Within r2SCAN with the RPA's correction, a neutral platinum-site vacancy in LaPt3Be2 (space group Cmmm, no. 65) is found to have a RPA-corrected platinum vacancy formation energy of 1.85 eV.
Within r2SCAN with the RPA's correction, a neutral platinum-site vacancy in LaPt3Ga2 (space group P6/mmm, no. 191) is found to have a RPA-corrected platinum vacancy formation energy of 2.06 eV.